Computed values

interstitial F near the interface of amorphous HfO2 on amorphous In3GaZn2O8 (0.6 Å into the amorphous HfO2 from interface 2, bonded to 1 Hf at charge +1, bonded to 2 Hf at charge -1) was studied in HISS (remark: one site in one model; includes a wider rearrangement of the stack; involves a charge at which the stack's own anions bond to each other; not converged with the cell's size; the same calculation in HSE06 missed its lab check), where its transition level above valence band of amorphous In3GaZn2O8 (+1/-1) equals 1.81 eV.

oxygen interstitial near the heterointerface of an amorphous Al₂O₃ film on amorphous In₃GaZn₂O₈ (3.4 Å into the amorphous In₃GaZn₂O₈ layer from interface #2, charge-0 geometry bonded to 1 In + 1 O + 1 Zn, charge--2 geometry bonded to 1 In + 2 Zn) was studied in TASK (remark: one site in one model; a metastable level in HSE06; the glass itself may hold the carrier; the defect moves or rebonds away from this site; not converged with the cell's size; its depth differs with its charge; the same calculation in HSE06 missed its lab check), where its transition level above valence band of amorphous In3GaZn2O8 (-1/-2) equals 0.00 eV.